DFT results

[HISS] chlorine substituting for oxygen in amorphous InGaZnO4, threefold O site in the pristine host, with Ga at 1.82 Å and In at 2.10 and 2.11 Å (remark: a learned potential made the glass; not checked against measurements; one site in one model): Fermi level, counted upwards from the conduction band minimum, at which the ion takes two electrons and parts into a neutral O vacancy and a distant ion (charge +1) = 0.49 eV